Computed values

loss of one H atom from adsorbed IrHCl₂ to the Ir(111) surface, leaving IrCl₂* and H* | harmonic transition-state theory on optB88-vdW//rev-vdW-DF2 (remark: the same calculation in rev-vdW-DF2 missed its lab check on barriers) | log10 of the forward rate constant in s⁻¹ (200 °C): 9.5 | log10 of the forward rate constant in s⁻¹ (300 °C): 10.1 | log10 of the forward rate constant in s⁻¹ (400 °C): 10.6
reaction CH3C(CH2)C(CH3)CH3* → dmbd* + H* on Ru(10-15), dmbd: 2,3-dimethylbutadiene | harmonic transition-state theory on RPBE//rev-vdW-DF2 | log10 of the forward rate constant in s⁻¹ (200 °C): 12.9 | log10 of the forward rate constant in s⁻¹ (300 °C): 12.9 | log10 of the forward rate constant in s⁻¹ (400 °C): 13.0 | log10 of the backward rate constant in s⁻¹ (300 °C, per site at unit coverages): 7.0
the reaction cyclo[CH(SiH2)CHCHCHCH]* → (Cp)* + SiH2* on Si-terminated C54-TiSi2(111) | harmonic transition-state theory on rev-vdW-DF2 (remark: this method missed its lab check on barriers) | log10 of the forward rate constant in s⁻¹ (200 °C): 8.9 | log10 of the forward rate constant in s⁻¹ (300 °C): 9.5 | log10 of the forward rate constant in s⁻¹ (400 °C): 9.9
loss of one H atom from adsorbed CHCHCHCCHC to the Rh(111) surface, leaving CCHCHCCHC* and H* | harmonic transition-state theory on optB88-vdW//rev-vdW-DF2 (remark: the same calculation in rev-vdW-DF2 missed its lab check on barriers) | log10 of the forward rate constant in s⁻¹ (200 °C): 10.1 | log10 of the forward rate constant in s⁻¹ (300 °C): 10.6 | log10 of the forward rate constant in s⁻¹ (400 °C): 11.0 | log10 of the backward rate constant in s⁻¹ (300 °C, per site at unit coverages): 7.9
elementary step CHCHCHCC* → CHCHCH* + C2* on Ni-terminated δ-phase Ni₂Si(100) (b < a < c setting) | harmonic transition-state theory on r²SCAN+rVV10//rev-vdW-DF2 (remark: the same calculation in rev-vdW-DF2 missed its lab check on barriers) | log10 of the forward rate constant in s⁻¹ (200 °C): -1.8 | log10 of the forward rate constant in s⁻¹ (300 °C): 0.8 | log10 of the forward rate constant in s⁻¹ (400 °C): 2.7 | log10 of the backward rate constant in s⁻¹ (300 °C, per site at unit coverages): 2.8
conversion of surface-bound cyclo[CH(O)CHCHCHCHCH] to cyclo[CCH(O)CHCHCHCH] by O adatoms, with OH* as co-product, on Mo(111) | harmonic transition-state theory on rev-vdW-DF2 (remark: this method missed its lab check on barriers) | log10 of the forward rate constant in s⁻¹ (200 °C, per site at unit coverages): -1.9 | log10 of the forward rate constant in s⁻¹ (300 °C, per site at unit coverages): 0.8 | log10 of the forward rate constant in s⁻¹ (400 °C, per site at unit coverages): 2.6 | log10 of the backward rate constant in s⁻¹ (300 °C, per site at unit coverages): 3.6
surface reaction Al(C₂H₅)₃Cl* + TiCl₃* → Al(C₂H₅)₂Cl* + Ti(C₂H₅)Cl₃* on the Al-terminated γ-TiAl(110) surface | harmonic transition-state theory on r²SCAN+rVV10//rev-vdW-DF2 (remark: the same calculation in rev-vdW-DF2 missed its lab check on barriers; the energy of spin polarization is rev-vdW-DF2's; the barrier may be too low, as DFT didn't follow the whole path; the slab's lower magnetic state isn't used) | log10 of the forward rate constant in s⁻¹ (200 °C, per site at unit coverages): 8.9 | log10 of the forward rate constant in s⁻¹ (300 °C, per site at unit coverages): 9.6 | log10 of the forward rate constant in s⁻¹ (400 °C, per site at unit coverages): 10.1
the reaction Ta((CH3)3CN)(CH3NCH2)(N(CH3)2)2* → Ta((CH3)3CN)(N(CH3)2)2* + CH3NCH2* on N-terminated ε-TaN(10-11) | harmonic transition-state theory on r²SCAN+rVV10//rev-vdW-DF2 (remark: the same calculation in rev-vdW-DF2 missed its lab check on barriers) | log10 of the forward rate constant in s⁻¹ (200 °C): 9.8 | log10 of the forward rate constant in s⁻¹ (300 °C): 10.4 | log10 of the forward rate constant in s⁻¹ (400 °C): 10.7 | log10 of the backward rate constant in s⁻¹ (300 °C, per site at unit coverages): -10.3
CCCCC* → CCC* + C2* on Al-terminated Al₃Ta(110) | harmonic transition-state theory on rev-vdW-DF2 (remark: this method missed its lab check on barriers) | log10 of the forward rate constant in s⁻¹ (200 °C): 3.0 | log10 of the forward rate constant in s⁻¹ (300 °C): 4.7 | log10 of the forward rate constant in s⁻¹ (400 °C): 6.0 | log10 of the backward rate constant in s⁻¹ (300 °C, per site at unit coverages): -3.7
formation of SiCl* and Me-amd* from SiClN(C(CH₃)(NCH₃))(CH₃)* on the Si-terminated (011) facet of IrSi (indexed with b < a < c), Me-amd: N,N'-dimethylacetamidinate | harmonic transition-state theory on r²SCAN+rVV10//rev-vdW-DF2 (remark: the same calculation in rev-vdW-DF2 missed its lab check on barriers) | log10 of the forward rate constant in s⁻¹ (200 °C): 0.5 | log10 of the forward rate constant in s⁻¹ (300 °C): 2.6 | log10 of the forward rate constant in s⁻¹ (400 °C): 4.0 | log10 of the backward rate constant in s⁻¹ (300 °C, per site at unit coverages): 6.9
decomposition of adsorbed Co(cyclo[CCHCHCHCH]) to an adsorbed cobalt atom and adsorbed cyclo[CCHCHCHCH] on the silicon-terminated (111) surface of CoSi₂ | harmonic transition-state theory on optB88-vdW//rev-vdW-DF2 (remark: the same calculation in rev-vdW-DF2 missed its lab check on barriers; no saddle was found on the path) | log10 of the forward rate constant in s⁻¹ (200 °C): 4.9 | log10 of the forward rate constant in s⁻¹ (300 °C): 6.6 | log10 of the forward rate constant in s⁻¹ (400 °C): 7.8 | log10 of the backward rate constant in s⁻¹ (300 °C, per site at unit coverages): 9.4
MoCl₅* dissociation to MoCl₄* + Cl* over Si-precovered, Si-terminated tetragonal MoSi₂(112) (16.9 adatoms/nm²), slab area 1.24 × 10⁻¹⁴ cm² per cell | harmonic transition-state theory on optB88-vdW//rev-vdW-DF2 (remark: the same calculation in rev-vdW-DF2 missed its lab check on clean surfaces' barriers; the surface itself rearranges; the layer rearranges into a lower form than its reference; the layer has a lower arrangement that the search missed; counts from the reactant's rearranged layer; the top may be too high, as its layer is in a higher form than the reactant's; may be too fast, as any rise to the separated fragments isn't counted) | log10 of the forward rate constant in s⁻¹ (200 °C): 7.8 | log10 of the forward rate constant in s⁻¹ (300 °C): 8.7 | log10 of the forward rate constant in s⁻¹ (400 °C): 9.3
surface reaction CH₂C(CH₂)NC_ads → CH₂CCH₂_ads + CN_ads at the Ni/Si-terminated (111) surface of NiSi | harmonic transition-state theory on RPBE//rev-vdW-DF2 | log10 of the forward rate constant in s⁻¹ (200 °C): 7.2 | log10 of the forward rate constant in s⁻¹ (300 °C): 8.4 | log10 of the forward rate constant in s⁻¹ (400 °C): 9.2 | log10 of the backward rate constant in s⁻¹ (300 °C, per site at unit coverages): 0.1
the reaction SiBrN(CH3)2* → SiN(CH3)2* + Br* on Si-terminated tetragonal WSi2(112) | harmonic transition-state theory on optB88-vdW//rev-vdW-DF2 (remark: the same calculation in rev-vdW-DF2 missed its lab check on barriers) | log10 of the forward rate constant in s⁻¹ (200 °C): 9.6 | log10 of the forward rate constant in s⁻¹ (300 °C): 10.1 | log10 of the forward rate constant in s⁻¹ (400 °C): 10.5 | log10 of the backward rate constant in s⁻¹ (300 °C, per site at unit coverages): 8.0
CHCHCH dissociation into C₂H₂ and CH on the Si-terminated (011) surface of PtSi (lattice axes b < a < c) | harmonic transition-state theory on rev-vdW-DF2 (remark: this method missed its lab check on barriers; the surface itself rearranges) | log10 of the forward rate constant in s⁻¹ (200 °C): -12.7 | log10 of the forward rate constant in s⁻¹ (300 °C): -8.1 | log10 of the forward rate constant in s⁻¹ (400 °C): -4.9 | log10 of the backward rate constant in s⁻¹ (300 °C, per site at unit coverages): 3.0
splitting of chemisorbed SiCl₃OH into adsorbed SiCl₂OH and a chlorine adatom on Si-terminated Mo₃Si(110) | harmonic transition-state theory on rev-vdW-DF2 (remark: this method missed its lab check on barriers; DFT didn't follow the whole path) | log10 of the forward rate constant in s⁻¹ (200 °C): 9.5 | log10 of the forward rate constant in s⁻¹ (300 °C): 9.9 | log10 of the forward rate constant in s⁻¹ (400 °C): 10.2 | log10 of the backward rate constant in s⁻¹ (300 °C, per site at unit coverages): 1.8 | log10 of the reaction probability per collision from the gas (300 °C): -2.5
reaction CH4* → CH3* + H* on Al-terminated RuAl(100) precovered with 7.4 CH3 per nm², slab area 1.07 × 10⁻¹⁴ cm² per cell | harmonic transition-state theory on r²SCAN+rVV10//rev-vdW-DF2 (remark: the same calculation in rev-vdW-DF2 missed its lab check on clean surfaces' barriers; the layer rearranges into a higher form than its reference, and a lower one may exist) | log10 of the forward rate constant in s⁻¹ (200 °C): -7.3 | log10 of the forward rate constant in s⁻¹ (300 °C): -4.4 | log10 of the forward rate constant in s⁻¹ (400 °C): -2.3 | log10 of the backward rate constant in s⁻¹ (300 °C, per site at unit coverages): 3.5 | log10 of the reaction probability per collision from the gas (300 °C, if the layer doesn't block it): -15.9